We ran RPBE on r2SCAN geometries on interstitial silver diffusion in Ni₂Si (dinickel silicide) [No. 62] (lattice parameters b < a < c) (remark: not checked against measurements; the whole cell distorts, so it may depend on the cell's size) and found that its activation energy for migration in the [010] direction is 1.30 eV, its barrier to migration parallel to the (100) plane is 1.55 eV, its migration energy for three-dimensional diffusion is 1.60 eV and its transition-state solution energy of Ag, highest saddle, vs. elemental bulk Ag is 5.57 eV.
When chromium diffusion by exchange with a vacancy in CoSi₂ (cobalt disilicide) [No. 225] (substituting for Co, as a complex with a vacant Co site) is calculated with PBEsol on r2SCAN geometries (remark: not checked against measurements; an upper bound; activation energies built on it missed their lab check), the migration energy for three-dimensional diffusion is 2.50 eV and the peak energy of the highest impurity–vacancy exchange step, measured from the most strongly bound impurity–vacancy pair is 2.32 eV.
We ran DFT (PBEsol) on diffusion of the F interstitial or interstitialcy in bulk rock-salt TiN (remark: not checked against measurements) and found that its barrier to migration is 1.18 eV.
When Si migration by the vacancy mechanism in IrSi [Pnma] (self-diffusion, axes b < a < c) is calculated with optB86b-vdW on r2SCAN geometries (remark: not checked against measurements; activation energies built on it missed their lab check), the activation energy for migration in the [010] direction is 1.14 eV and the upper-bound activation energy for migration in three dimensions is 1.45 eV.
We ran r2SCAN meta-GGA on interstitial chromium diffusion in MoSi₂ (molybdenum disilicide) [No. 139] (remark: not checked against measurements) and found that its barrier to migration parallel to the (001) plane is 1.04 eV and its migration energy for three-dimensional diffusion is 1.65 eV.
When diffusion of the pair of substitutional Ge and a vacancy on Si sites along the (211) twin boundary in C11b WSi2 is calculated with r2SCAN meta-GGA (remark: not checked against measurements), the migration barrier Em, [1-20] direction is 1.61 eV, the migration barrier Em, [21-5] direction is 1.61 eV and the migration barrier along the easiest direction, referenced to bulk is 0.79 eV.
We ran RPBE on r2SCAN geometries on zinc diffusion by exchange with a vacancy in TiSi (titanium monosilicide) [No. 62] (substituting for Si, with an Si vacancy partner, cell setting b < c < a) (remark: not checked against measurements; activation energies built on it missed their lab check) and found that its activation energy for migration in the [100] direction is 2.74 eV, its upper-bound activation energy for migration in three dimensions is 2.86 eV and its peak energy of the highest impurity–vacancy exchange step, measured from the most strongly bound impurity–vacancy pair is 2.60 eV.
We ran RPBE on r2SCAN geometries on tin diffusion by exchange with a vacancy in Ru₂Al₃ [No. 139] (substituting for Al, as a complex with a vacant Al site) (remark: not checked against measurements; an upper bound; activation energies built on it missed their lab check) and found that its barrier to migration parallel to the (001) plane is 1.48 eV, its upper-bound activation energy for migration in three dimensions is 3.61 eV and its peak energy of the highest impurity–vacancy exchange step, measured from the most strongly bound impurity–vacancy pair is 0.98 eV.